Calculated properties

We ran PET-OMat-S (machine-learned potential) on InMgNi2 (space group P4/mmm, No. 123) and found that its elastic-constant Debye temperature TD is 308.8 K.